Computed values

Q: What does r2SCAN give for tetragonal Rh$_{3}$Zr$_{2}$Mg (space group No. 123)?
A: The formation energy from the elements is -0.82 eV/atom.

Task: estimate the LDA result for tetragonal SnCdNa$_{2}$Se$_{4}$ (space group No. 82) (remark: doubtful: it includes the strain energy of another functional's geometry).
Answer: formation energy from the elements -0.67 eV/atom